Calculated properties

1. BiGeSbO₆ (space group #149), gap: HSE06, wavelength: 589, thickness: 500: r2SCAN with independent particles and HSE06's gap, at 589 nm refractive index at 589 nm, if that lies below the direct gap 2.15, birefringence at 589 nm, if that lies below the direct gap 0.003
2. HgAsS₃ (space group #2), gap: HSE06, wavelength: 589, thickness: 500: r2SCAN with independent particles and HSE06's gap, at 589 nm refractive index at 589 nm, if that lies below the direct gap 3.12, birefringence at 589 nm, if that lies below the direct gap 0.217
3. CsBr₂Cl (space group #10), gap: HSE06, wavelength: 589, thickness: 500: r2SCAN+rVV10 with independent particles and HSE06's gap, at 589 nm refractive index at 589 nm, if that lies below the direct gap 2.23, birefringence at 589 nm, if that lies below the direct gap 0.968
4. Na₂HfF₆ (sodium hafnium fluoride) (space group #162), gap: own, wavelength: 589, thickness: 500: r2SCAN with independent particles and r2SCAN's gap, at 589 nm refractive index at 589 nm, if that lies below the direct gap 1.47, birefringence at 589 nm, if that lies below the direct gap 0.004